First-principles data

formula; symmetry; case; theory; remark; m_e* [m_e]
C30H18; P21/c; pressure: 2 GPa; r²SCAN+D3(BJ); -; 1.73
RbLiH2Br2Cl2; C2; -; r²SCAN; -; 0.44
SbF3 (antimony trifluoride); P63/mmc; -; LDA; -; 4.82
SnGeS2Se2; Cm; +2% biaxial strain in the (100) plane; r²SCAN+D3(BJ); doubtful; 0.31